According to PBEsol with a finer k-mesh on r2SCAN+rVV10 geometries, a wurtzite Al0.67Sc0.33N(0001) capacitor with short-circuited Pt(111) electrodes (8 cation planes thick, ordered alloy with zigzag chains of the rarer cation, at +2% biaxial strain, fcc Pt strained to fit the film, abrupt single-domain model) (remark: the same calculation in r2SCAN+rVV10 missed its lab check; includes any change in the interface's bonding) has a change in the electron barrier on polarization switching (pointing away from the electrode minus toward it) of -0.10 eV.
At the DFT (PBEsol) level, the band of the antisymmetric Si-C stretch of C bonded to four Si (mixed with the motion of the slab's own bonds; twist of SiH2 bonded to C and Si; one mode per cell) at the reacting site after the step Si2H6(g) → Si2H5* + H* (at the two atoms of one dimer (bare Si and bare C)) on clean Si(001)-(2×1) surface (A_cell = 2.4 nm²) (remark: the product may have lower forms; less sure, as it couples to atoms that were held) shows a harmonic wavenumber of 610 cm-1.
At the PBEsol ΔSCF on r2SCAN+rVV10 geometries level, a surface Rh atom (bonded to 9 Rh, and to O of the adsorbate; 0.1 Å above the adsorbate-free surface's top heavy atom) beside the adsorbed product of the step MoO2Cl* → MoO2* + Cl* (earlier: MoO2Cl2 dissociates at its bond to Cl) on clean Rh(111) (at a coverage of 1.01/nm²) (remark: its lab check passed, but had no case like this; the product may have lower forms) shows a core-level Rh 3d5/2 binding energy (from the Fermi level, calibrated to one measured line) of 307.13 eV and a core-level Rh 3d5/2 binding-energy shift (relative to the substrate's own line) of -0.09 eV.
At the PBE0-D3(BJ)/SMD//B3LYP-D4 level, the aqueous oxidation of the Si-Si bond of SiH2(OH)-SiH2PH2 (a cluster model of phosphorus-doped silicon) by H2O2 (3 further explicit waters, etchant at 1 mol/L, multistep oxidation) (remark: this method missed its lab check; in ωB97M-V/SMD it lies below a neighboring minimum, so is no barrier from that side) shows a Gibbs energy of the first transition state relative to the separated reactants (Si-O forms and H transfer, 25 °C) of 68.8 kJ/mol.
At the ωB97M-V//r2SCAN+rVV10 level, SnMe4 adsorbed on hydroxylated α-Al2O3(0001), with 15.3 bridging OH per nm² (undissociated, 0.73 molecules/nm²) (remark: not checked against measurements) shows an adsorption energy (negative if bound) of -0.55 eV.
According to LAK on r2SCAN geometries, a metal with a share of the trapped electrons at interstitial H (charge -1; with two electrons trapped on metals) in amorphous InGaZnO_x (In/Ga/Zn molar ratio 2/1/2) (remark: such values missed their lab check, which had only other elements; a learned potential made the glass; most sites may ionize in a larger cell; some sites aren't minima in HSE06; most sites include a lasting rearrangement of the glass; most sites are probably less stable than at charge +1) has a size of the quadrupole coupling C_Q of ¹¹⁵In (mean over 19 sites where that is In) of 272 MHz, a size of the quadrupole coupling C_Q of ¹¹⁵In (lowest of 19 sites where that is In) of 155 MHz, a size of the quadrupole coupling C_Q of ¹¹⁵In (highest of 19 sites where that is In) of 394 MHz, a scatter (1σ) of the size of the quadrupole coupling C_Q of ¹¹⁵In (over 19 sites where that is In) of 63 MHz, a size of the quadrupole coupling C_Q of ¹¹⁵In (mean over the 10 sites where it's bonded to 4 O) of 269 MHz and a size of the quadrupole coupling C_Q of ¹¹⁵In (mean over the 8 sites where it's bonded to 5 O) of 274 MHz.
According to ωB97M-V//r2SCAN+rVV10, the ligand transfer F* + Hhfac → hfac* + HF, which hands hfac to a top Hf atom (originally bonded to 6 F) on amorphous HfOF2 (1.39 nm² cell) (remark: not checked against measurements; one site of one small amorphous model) has an adsorption energy before reaction (negative if bound) of -1.81 eV, a reaction energy (from the separated reactants to the separated products) of -0.15 eV, a reaction energy (from the separated reactants to the adsorbed products, before desorption) of -0.67 eV, a desorption energy of the gaseous product of 0.52 eV and a reaction energy (from the separated reactants to the separated products, in the surface's lowest form found) of -0.39 eV.
According to LAK on r2SCAN geometries, a Zn atom (bonded to 5 O; 2.51 Å from the defect) at interstitial H (charge +1; as a hydroxyl; nearest metals Zn at 2.4 Å, Zn at 2.5 Å, Zn at 2.6 Å, Ga at 2.6 Å and In at 2.6 Å) in a-InGaZnO4 (cooling rate 270 K/ps) (remark: such values missed their lab check; a learned potential made the glass) has a quadrupole coupling C_Q of ⁶⁷Zn of 15.2 MHz.
At the r2SCAN+rVV10 level, Ga/Nb co-doped orthorhombic Pbcn Hf0.5Zr0.5O2 with 12.5% Ga and 12.5% Nb on the cation sites (σ = 0, single SQS configuration, Hf12Zr12Ga4Nb4O64) shows a mean Bader charge of Ga of 2.04 e, a mean Bader charge of Hf of 2.73 e, a mean Bader charge of Zr of 2.70 e, a mean Bader charge of Nb of 2.89 e and a mean Bader charge of O of -1.33 e.
At the DD-PBE0 on HSE06 geometries level, a Si self-interstitial (Si_{i}) in beta-silicon nitride (P6_3/m) (charge -1, spin 1/2, about Cs symmetry, nucleus: N with 4 Si at 1.80 to 2.08 Å, 2.08 Å from the atom with the most spin) shows an isotropic ¹⁴N hyperfine coupling a of -1.04 MHz, an axial ¹⁴N hyperfine coupling b (A∥ = a + 2b) of 0.79 MHz, a quadrupole coupling eQVzz/h of ¹⁴N of -1.13 MHz and a net spin on the atom (in its Voronoi cell) of 0.022 electrons.
According to r2SCAN + Boltzmann transport, RhSi(010) (MnP prototype) with randomly placed, subsequently annealed O atoms at an areal density of 7.8 per nm² (mean value from 2 model surfaces, 142 Å² per periodic surface cell) (remark: this method missed its lab check on pure metals) has a diffuseness 1 - p of electron scattering (share of drift momentum lost, 0 if specular) of 0.949, an added resistivity times thickness per surface of a thick film (averaged over current directions) of 189.07 μΩ cm nm, an added resistivity times thickness per surface of a thick film (current along [100]) of 330.64 μΩ cm nm and an added resistivity times thickness per surface of a thick film (current along [001]) of 48.94 μΩ cm nm.
According to DD-RSH-CAM, the F interstitial (F_{i}) in 2H-molybdenum diselenide (remark: a lower state may be missing; a charge may not be stable; this method missed its lab check) has a transition level above valence band (+1/-1) of 0.10 eV and a transition level below conduction band (+1/-1) of 1.29 eV.
According to DFT (r2SCAN), a Ga atom (neighbours O at 1.84, 1.86, 1.88 and 1.91 Å; H at 1.91 Å; nearest metal Zn at 2.87 Å; 1.91 Å from the defect) at interstitial H (charge 0; as H on metal; nearest metals Ga at 1.9 Å, In at 2.4 Å, In at 2.5 Å, In at 2.6 Å and Ga at 2.9 Å) in amorphous InGaZnO_x (In/Ga/Zn molar ratio 3/2/1) (remark: a learned potential made the glass; this method's Ga and In couplings were 30 to 70% too small in two measured radicals; the isotropic part lacks core polarization; this form is never the stable one in HSE06) has an isotropic ⁶⁹Ga hyperfine coupling of -209 MHz, a principal ⁶⁹Ga hyperfine value (smallest in size) of -192 MHz, a principal ⁶⁹Ga hyperfine value (middle in size) of -218 MHz and a principal ⁶⁹Ga hyperfine value (largest in size) of -219 MHz.
According to transition-state theory on optB88-vdW//r2SCAN+rVV10, dicarbonyl(methylcyclopentadienyl)(nitrosyl)molybdenum adsorbed on a full inhibitor layer of (dimethylamino)trimethylsilane (bound by SiMe3(NMe2) → SiC5H14N* + ½ H2; 2.0 per nm²), less one molecule per cell, on clean Mo(110) (slab cell with a surface area of 1.54 nm²) (remark: not checked against measurements; the adsorbed molecule has taken so much charge that it has all but reacted; with estimated vibrations) has a Arrhenius activation energy of molecular desorption (250 °C) of 6.27 eV, a log10 of the rate constant of molecular desorption in s⁻¹ (150 °C) of -53.3, a log10 of the rate constant of molecular desorption in s⁻¹ (250 °C) of -39.0 and a log10 of the rate constant of molecular desorption in s⁻¹ (350 °C) of -29.4.
According to hybrid DFT (HSE06), nitrogen substituting for oxygen in amorphous Ga2O3 (average over sites) (remark: a learned potential made the glass; not checked against measurements, and a related check on crystals missed; a single hole may be bound too weakly) has an effective correlation energy U of 0.06 eV.
At the r2SCAN+rVV10 level, a slab model of the orthorhombic Pca21 HfO2 (001) surface (free-standing, 6 cation layers) (polar axis c, with 1 × (O²⁻ added on the positive face and O²⁻ taken off on the negative face) per 26 Å² cell, faces named by its polarization as cut) (remark: not checked against measurements) shows an energy of the crystal that it was cut from relative to the bulk monoclinic (P21/c) phase of 44.8 meV per cation.